First-principles data

- amorphous InGaZnO4 (a-InGaZnO4), O atom (bonded to 3 In and 1 Zn; 3.04 Å from the defect) at an O vacancy holding two H (charge 0; as two H on metals; the missing O was bonded to 2 In and 1 Zn; nearest metals In at 2.0 Å, In at 2.4 Å, Zn at 3.2 Å, Ga at 3.3 Å and Ga at 3.6 Å): DFT (r2SCAN) (remark: such values missed their lab check; a learned potential made the glass) ¹⁷O NMR quadrupolar coupling parameter C_Q -1.37 MHz, EFG asymmetry parameter η 0.88
- amorphous In-Zn-O with In:Zn = 1:5, O atom (bonded to 4 Zn; 2.97 Å from the defect) at an O vacancy (charge +2; the missing O was bonded to 3 In and 2 Zn; nearest metals In at 2.5 Å, In at 2.5 Å, Zn at 2.5 Å, In at 2.6 Å and Zn at 2.7 Å): HSE06 on r²SCAN geometries (remark: such values missed their lab check; a learned potential made the glass) ¹⁷O NMR quadrupolar coupling parameter C_Q 4.46 MHz
- amorphous In-Ga oxide (In:Ga = 2:1), O atom (bonded to 1 In and 2 Ga at 1.86 to 2.05 Å), defect-free, quenched sample 2: HSE06 on r²SCAN geometries (remark: such values missed their lab check; a learned potential made the glass) ¹⁷O NMR quadrupolar coupling parameter C_Q 5.79 MHz
- a-In–Ga–Zn–O with cation ratio In:Ga:Zn = 4:1:1, O atom (bonded to 2 In and 1 Ga; 3.31 Å from the defect) at an O vacancy holding one H (charge -1; as H on metal; the missing O was bonded to 4 In; nearest metals Ga at 1.7 Å, In at 1.7 Å, In at 1.8 Å, In at 3.2 Å and Zn at 3.6 Å): HSE06 on r²SCAN geometries (remark: such values missed their lab check; a learned potential made the glass; it may ionize in a larger cell; metals trap two of the electrons, and in HSE06 such forms are almost never as stable as charge +1) ¹⁷O NMR quadrupolar coupling parameter C_Q 4.44 MHz
- a-In–Ga–Zn–O with cation ratio In:Ga:Zn = 1:2:1, O atom (bonded to 3 Ga; 3.98 Å from the defect) at an O vacancy holding two H (charge +2; as one H on metal and a hydroxyl; the missing O was bonded to 1 Ga and 3 Zn; nearest metals Zn at 1.8 Å, Zn at 1.9 Å, Zn at 2.1 Å, Ga at 2.4 Å and In at 3.4 Å): HSE06 on r²SCAN geometries (remark: such values missed their lab check; a learned potential made the glass) ¹⁷O NMR quadrupolar coupling parameter C_Q 5.99 MHz
- amorphous In-Ga-Zn oxide (In:Ga:Zn = 1:3:2), O atom (bonded to 1 In and 3 Zn at 1.95 to 2.12 Å), defect-free, quenched sample 7: HSE06 on r²SCAN geometries (remark: such values missed their lab check; a learned potential made the glass; the sign means little, as η is near 1) ¹⁷O NMR quadrupolar coupling parameter C_Q -2.12 MHz
- amorphous In-Ga-Zn oxide (In:Ga:Zn = 2:1:1), O atom (bonded to 2 In, 1 Ga and 1 Zn at 1.94 to 2.25 Å), defect-free, quenched sample 6: DFT (r2SCAN) (remark: such values missed their lab check; a learned potential made the glass; the sign means little, as η is near 1) ¹⁷O NMR quadrupolar coupling parameter C_Q 1.98 MHz, EFG asymmetry parameter η 0.90
- a-In–Ga–Zn–O with cation ratio In:Ga:Zn = 3:1:2, O atom (bonded to 2 In and 1 Ga at 1.85 to 2.07 Å), melt-quench model no. 1, without defects: DFT (r2SCAN) (remark: such values missed their lab check; a learned potential made the glass) ¹⁷O NMR quadrupolar coupling parameter C_Q 3.11 MHz, EFG asymmetry parameter η 0.54
- a-In–Ga–Zn–O with cation ratio In:Ga:Zn = 5:1:3, O atom (bonded to 2 In and 1 Ga; 2.73 Å from the defect) at an O vacancy holding two H (charge 0; as two H on metals; the missing O was bonded to 2 In and 1 Zn; nearest metals In at 2.1 Å, In at 2.1 Å, Zn at 2.2 Å, In at 3.2 Å and Zn at 3.2 Å): DFT (r2SCAN) (remark: such values missed their lab check; a learned potential made the glass) ¹⁷O NMR quadrupolar coupling parameter C_Q 3.73 MHz, EFG asymmetry parameter η 0.53
- a-In–Ga–Zn–O with cation ratio In:Ga:Zn = 1:1:2, O atom (bonded to 2 In and 1 Zn; to 2 In, 1 Ga and 1 Zn without the defect; 3.82 Å from the defect) at interstitial H (charge -1; as H on metal; nearest metals Zn at 1.5 Å, In at 2.0 Å, In at 3.3 Å, Zn at 3.6 Å and In at 3.7 Å): LAK on r²SCAN geometries (remark: such values missed their lab check; a learned potential made the glass; usually not the lowest form at this charge; includes a lasting rearrangement of the glass) ¹⁷O NMR quadrupolar coupling parameter C_Q 3.38 MHz
- a-In–Ga–Zn–O with cation ratio In:Ga:Zn = 3:1:1, O atom (bonded to 3 In at 2.06 to 2.15 Å) (the lower in coupling of 2 such), melt-quench model no. 1, without defects: LAK on r²SCAN geometries (remark: such values missed their lab check; a learned potential made the glass) ¹⁷O NMR quadrupolar coupling parameter C_Q -2.84 MHz
- amorphous In-Ga oxide (In:Ga = 1:1), O atom (bonded to 1 In and 2 Ga; 3.33 Å from the defect) at an O vacancy (charge 0; the missing O was bonded to 1 In and 2 Ga; nearest metals Ga at 1.7 Å, Ga at 1.7 Å, In at 2.5 Å, In at 2.9 Å and Ga at 3.2 Å): HSE06 on r²SCAN geometries (remark: such values missed their lab check; a learned potential made the glass) ¹⁷O NMR quadrupolar coupling parameter C_Q 3.83 MHz